First-principles data

Calculations on TiMg2CeN4 (Pmn21) with r²SCAN shifted to the HSE06 gap yield a na(589 nm) of 2.81, an index of refraction for b-polarized light (589 nm) of 2.60 and a refractive index along the c axis at 589 nm of 2.81. With r2SCAN, we obtain for SnMg2SrSi (I4mm) a formation energy from the elements of -0.4 eV atom⁻¹. Calculations on LiTlI4O12 (P-1) with r²SCAN+rVV10 yield a formation energy from the elements of -0.6 eV atom⁻¹. With r²SCAN with spin–orbit coupling, we obtain for Zn2Ge3O8 (C2/m) an energy separation of the spin-split valence bands of 0.00 meV, a valence-band spin-splitting coefficient α of 0.00 eV Å, a SOC-induced conduction-band spin splitting of 0.00 meV and a spin-splitting strength α in the conduction band of 0.00 eV Å. With r2SCAN, we obtain for Sn2LiF5 (Cc) a hole band mass in a direction inclined at 4° to [100] of 1.0 m_0, a hole effective mass along the b axis of 2.4 m_0 and a hole effective mass at 4° from the c* axis of 13 m_0. Calculations on HgCu2SiS4 (I-42m) with r²SCAN shifted to the HSE06 gap yield a computed offset of the absorption onset above the band gap of 0.03 eV, a direct absorption edge (α = 10 μm⁻¹) of 2.64 eV, a direct optical absorption coefficient α at λ = 589 nm of 5.0 per μm and an ideal PCE at 0.5 μm absorber thickness (direct transitions only) of 29.5 %. Calculations on Ir2Rh3Ba2B4 (Fmmm) with r2SCAN yield a mean imaginary part of the interband dielectric function from 800 to 2500 nm of 21. Calculations on β-GaSe with r²SCAN with spin–orbit coupling yield an energy separation of the spin-split valence bands of 0.00 meV, a valence-band spin-splitting coefficient α of 0.00 eV Å, a SOC-induced conduction-band spin splitting of 0.00 meV and a spin-splitting strength α in the conduction band of 0.00 eV Å. Calculations on Ga2CuBa3 (C2/c) with r2SCAN yield an absolute value of the nuclear quadrupole coupling constant of gallium of 28.3 MHz and a highest Ga NQR frequency of 14.7 MHz. With r2SCAN, we obtain for ZnPt9Mg2 (P4/mmm) a Pt 5d contribution to N(EF) in states per eV per Pt atom of 0.91 and a Zn 3d contribution to N(EF) in states per eV per Zn atom of 0.023. Calculations on In2MgSrBa2 (Pmc21) with r2SCAN yield a DOS(EF) of 1.05 per eV per atom. With r²SCAN with spin–orbit coupling, we obtain for PdNi4Hf (F-43m) an orbital contribution to the Hf magnetic moment with spins oriented along the a axis of -0.005 μ_B, an orbital contribution to the Ni magnetic moment with spins oriented along the a axis of 0.027 μ_B and an orbital contribution to the Pd magnetic moment with spins oriented along the a axis of 0.009 μ_B. Calculations on Mn(N2H5)2(SO4)2 (P-1) with r²SCAN+U+rVV10 yield an electric field gradient (EFG) Vzz at manganese nuclei of -2.87 ×10²¹ V/m², a Mn quadrupolar asymmetry parameter ηQ of 0.55, an absolute value of the nuclear quadrupole coupling constant of manganese of 22.9 MHz, a highest Mn NQR frequency of 6.54 MHz, an electric field gradient (EFG) Vzz at sulfur nuclei of -0.53 ×10²¹ V/m² and a S quadrupolar asymmetry parameter ηQ of 0.73. Calculations on La3Au2Al4 (C2/m) with r2SCAN yield a computed SOC-corrected band gap of 0.00 eV. Calculations on FePa2Th (Cmcm) with r2SCAN yield a real permittivity ε′ at 633 nm of -8.8 and an imaginary part of the relative permittivity at 633 nm of 36. Calculations on Au6Ag2Mg (C2/m) with r2SCAN yield a DOS(EF) of 0.28 per eV per atom.